Computed values

crystal; space group; system; functional; remark; result
W2MoAl8; C2/m; -; DFT (r2SCAN); doubtful: the average over energy may be far from the value at the Fermi level itself, and can even change the other way; electronic DOS in a window of about ±0.4 eV centered on the Fermi energy 0.189 states/eV per atom
Ir4Mg8Sr; I4/mmm; neutral B in an interstitial position, supercell size: 52 atoms; hybrid DFT (HSE06); doubtful: the cells may differ in a second way, such as a distortion that only some of them made, so their differences needn't come from the stated change; electronic DOS in a window of about ±0.4 eV centered on the Fermi energy 0.382 states/eV per atom
Zn3Cu2Ca; P6/mmm; Ca-site Ta, site fraction 1/6; DFT (PBEsol); -; electronic DOS in a window of about ±0.4 eV centered on the Fermi energy 0.425 states/eV per atom
spinel VMg2O4; -; -; DFT (LDA); -; "electronic DOS in a window of about ±0.4 eV centered on the Fermi energy 0.363 states/eV per atom; spin polarization near the Fermi level 99.56 %; maximum site-projected spin moment 1.037 μB"
TaFe2Sn; Fm-3m; Ga substituting for Sn, 1 in 8; r2SCAN+rVV10; not the ground state; "electronic DOS in a window of about ±0.4 eV centered on the Fermi energy 0.917 states/eV per atom; spin polarization near the Fermi level -57.61 %; net spin magnetisation per cell 26.14 μB; maximum site-projected spin moment 2.196 μB"
GaAgLa4; P4/mcc; -; OFR2; -; electronic DOS in a window of about ±0.4 eV centered on the Fermi energy 1.321 states/eV per atom
Y4BSe3; Cmmm; -; HSEsol; -; "electronic DOS in a window of about ±0.4 eV centered on the Fermi energy 0.224 states/eV per atom; polycrystalline shear modulus in the Voigt-Reuss-Hill approximation 59.00 GPa; modulus of elasticity (Hill average) 144.0 GPa; Hill-averaged Poisson ratio 0.220; longitudinal sound velocity vl (polycrystalline) 5.406 km s⁻¹; S-wave velocity of the polycrystalline material 3.239 km s⁻¹"
Ga3Co2Sr; Cmcm; neutral Co interstitial, supercell size: 24 atoms; DFT (r2SCAN); -; "electronic DOS in a window of about ±0.4 eV centered on the Fermi energy 0.573 states/eV per atom; spin polarization near the Fermi level -25.75 %; net spin magnetisation per cell 8.986 μB; maximum site-projected spin moment 1.796 μB"
Co2Nb; Fd-3m; -; HSEsol; -; electronic DOS in a window of about ±0.4 eV centered on the Fermi energy 0.883 states/eV per atom
CoAg; P-3m1; -; PBEsol+SOC; -; "electronic DOS in a window of about ±0.4 eV centered on the Fermi energy 0.955 states/eV per atom; maximum site-projected spin moment 1.797 μB; largest absolute orbital contribution to an atom's magnetic moment 0.109 μB"
SnLa4AsS2; P2/m; neutral La vacancy (next to 1 As, 3 S and 2 Sn), supercell size: 32 atoms; DFT (PBEsol); -; electronic DOS in a window of about ±0.4 eV centered on the Fermi energy 0.467 states/eV per atom
Ni3MnSe4; P-43m; Se-site As, site fraction 1/16; GAM; doubtful: the average over energy may be far from the value at the Fermi level itself, and can even change the other way; electronic DOS in a window of about ±0.4 eV centered on the Fermi energy 0.737 states/eV per atom
Ru4VSc3; P4/mmm; Sc-site La (14-fold site), site fraction 1/12; HSEsol; -; electronic DOS in a window of about ±0.4 eV centered on the Fermi energy 0.322 states/eV per atom
Zn7PtSr2; P-4m2; -; optB88-vdW; -; electronic DOS in a window of about ±0.4 eV centered on the Fermi energy 0.473 states/eV per atom
α-Cr; -; Lu substitutional, site fraction 1/32; DFT (r2SCAN); -; electronic DOS in a window of about ±0.4 eV centered on the Fermi energy 0.641 states/eV per atom
In2GeSTe2; P3m1; neutral Te-on-S antisite defect, supercell size: 24 atoms; DFT (PBEsol); -; electronic DOS in a window of about ±0.4 eV centered on the Fermi energy 0.403 states/eV per atom
Fe2NiAl3; P4/mmm; -; DFT (PBEsol); -; "electronic DOS in a window of about ±0.4 eV centered on the Fermi energy 0.799 states/eV per atom; spin polarization near the Fermi level -37.71 %; maximum site-projected spin moment 0.480 μB"
PtTiSe3Te; Cm; -; r2SCAN+D3(BJ); -; electronic DOS in a window of about ±0.4 eV centered on the Fermi energy 0.422 states/eV per atom
W4Mn3Cr5Ge2Si2; Fmm2; -; r2SCAN+rVV10; -; "electronic DOS in a window of about ±0.4 eV centered on the Fermi energy 0.629 states/eV per atom; spin polarization near the Fermi level -2.11 %; maximum site-projected spin moment 2.662 μB; E_mix (ref. W2Mn4GeSi and W2Cr4GeSi, both P4/mmm) 0.522 meV atom⁻¹"
Pd2Ge; P31m; -; OFR2; -; electronic DOS in a window of about ±0.4 eV centered on the Fermi energy 0.239 states/eV per atom
Zn4AuCa2Si3; P-4m2; Ca-site Hf, site fraction 1/8; rev-vdW-DF2; -; electronic DOS in a window of about ±0.4 eV centered on the Fermi energy 0.255 states/eV per atom
Cu2Zr2P3; P-1; P-site O (next to 4 Cu and 3 Zr), site fraction 1/12; HISS; -; electronic DOS in a window of about ±0.4 eV centered on the Fermi energy 0.253 states/eV per atom
CoAsS; Pmn21; neutral S interstitial, 24-atom cell; hybrid DFT (HSE06); -; "electronic DOS in a window of about ±0.4 eV centered on the Fermi energy 0.135 states/eV per atom; spin polarization near the Fermi level 77.52 %; net spin magnetisation per cell 2 μB; maximum site-projected spin moment 1.061 μB"
MnVHfSi2; C2/m; -; hybrid DFT (HSE06); -; "electronic DOS in a window of about ±0.4 eV centered on the Fermi energy 0.392 states/eV per atom; spin polarization near the Fermi level -18.72 %; maximum site-projected spin moment 3.474 μB"
Ti6VMoC4; R3m; -; HISS; -; electronic DOS in a window of about ±0.4 eV centered on the Fermi energy 0.497 states/eV per atom
Nb3CaO6; Immm; -; DFT (LDA); -; electronic DOS in a window of about ±0.4 eV centered on the Fermi energy 0.412 states/eV per atom
RuSrBa2O6; I4/m; O-site P (6-fold site), site fraction 1/24; DFT (r2SCAN); not the ground state; "electronic DOS in a window of about ±0.4 eV centered on the Fermi energy 0.289 states/eV per atom; spin polarization near the Fermi level 91.35 %; net spin magnetisation per cell 7 μB; maximum site-projected spin moment 1.257 μB"
Mn4WTi; F-43m; -; r2SCAN+rVV10; -; electronic DOS in a window of about ±0.4 eV centered on the Fermi energy 1.315 states/eV per atom
ScNbPd6; P4/mmm; Ni substituting for Pd (next to 4 Nb and 8 Pd), 1 in 24; DFT (PBEsol); -; electronic DOS in a window of about ±0.4 eV centered on the Fermi energy 0.471 states/eV per atom
Pd2CuPt3Rh3Ti3; P-1; -; r2SCAN+SOC; -; "electronic DOS in a window of about ±0.4 eV centered on the Fermi energy 0.513 states/eV per atom; E_mix (ref. TiRhPtPd and TiRhPtCu, both Pmmm) -0.312 meV atom⁻¹"
Nb5Si3; Fmmm; Si-site Ga (9-fold site), site fraction 1/12; r2SCAN+SOC; -; electronic DOS in a window of about ±0.4 eV centered on the Fermi energy 0.362 states/eV per atom
Pd2AuBi4; R-3m; neutral Pd-on-Au antisite, 28-atom cell; HISS; -; electronic DOS in a window of about ±0.4 eV centered on the Fermi energy 0.347 states/eV per atom